First-principles data

At the r2SCAN+rVV10 level, PtCu2P2 (space group P-3m1) shows a volume of 14.2 Å³ per atom. At the r2SCAN level, potassium chlorate(V) phase II shows a ρ_calc of 2.51 g/cm3, an E_hull (compound itself excluded from the hull) of 112 meV atom⁻¹ and a cohesive energy of the solid of 2.93 eV/atom. Experimentally, KClO3 (P21/m) has a density of 2320 kg/m³ (298 K). At the r2SCAN+rVV10 level, chalcopyrite zinc tin nitride(110) surface shows a surface energy of 1.91 J m⁻². At the r2SCAN+rVV10 level, Zr2SnSe5 (space group Cm) shows a total magnetic moment per atom of 0.00 μ_B/atom.